First-principles data

compound & space group & system & theory & remark & result \\
\hline
orthorhombic Fe2Ni2ZnB4 & Immm, #71 & - & r2SCAN & - & lowest energy among non-FM spin configurations, referenced to FM 7 meV per magnetic atom \\
NaCrF3 & Pnma & - & HSE06 & from a coarse k-mesh & HSE06-calculated average altermagnetic (AM) splitting of opposite-spin bands 0.000 eV \\
RbGd2CuSe4 & Cmcm & - & r2SCAN+rVV10 & - & E$_{f}$ -1.74 eV/atom \\
LuRhPb & #189 & non-spin-polarized & r2SCAN & - & mean atomic volume 20.9 A^3/atom \\
LiMn6Ga4Sn2 & Amm2 & - & r2SCAN & - & D$_{calc}$ 6.63 g/cc; E$_{compound}$ − E$_{competing}$ phases 48 meV atom⁻¹; cohesive energy per atom 3.15 eV/atom; electronic DOS g(E$_{F}$) 0.33 per eV per atom \\
GdMo$_{2}$SiC & #63 & - & r2SCAN & - & shear modulus G 74 GPa; Young's modulus E 195 GPa \\
LaPt$_{2}$BeSi & #129 & - & PBE & - & mean atomic volume 17.6 A^3/atom \\
Li$_{2}$AlTaO$_{5}$ & #129 & - & the learned potential PET-MAD, at its own relaxed structure and not DFT's & - & relaxed volume (MLIP only) 10.81 A^3/atom; ΔE$_{f}$ (MLIP-only relaxation) -2.912 eV/atom; ML-predicted energy above hull at the ML-relaxed geometry 51 meV atom⁻¹ \\